Calculated properties

C13H14N2 (P-1, no. 2) by r2SCAN+rVV10 -> distance between the nearest hydrogen and nitrogen atoms 1.03 angstrom, distance between the nearest carbon and hydrogen atoms 1.08 angstrom, distance between the nearest carbon and nitrogen atoms 1.33 angstrom, NN C–C separation 1.38 angstrom
Sc2CoZn16 (R3m, no. 160) by r2SCAN -> 3d orbital population per Sc atom (occupied states) 2.3, mean energy of the filled scandium 3d states measured from the Fermi level -1.52 eV, 3d orbital population per Co atom (occupied states) 7.9, mean energy of the filled cobalt 3d states measured from the Fermi level -2.17 eV, 3d orbital population per Zn atom (occupied states) 10, mean energy of the filled zinc 3d states measured from the Fermi level -7.79 eV